Computed values

At the HSE level, Bi<sub>2</sub>CaO<sub>6</sub> (space group P-31m) (under biaxial strain of -0.5% in the (0001) plane) (remark: without LO-TO splitting) shows a top zone-centre optical mode of 603 cm⁻¹. At the GGA-PBEsol level, ordered MgS<sub>0.5</sub>Te<sub>0.5</sub> (space group R3m) (under biaxial strain of +3% in the (0001) plane) (remark: without LO-TO splitting) shows a top zone-centre optical mode of 337 cm⁻¹.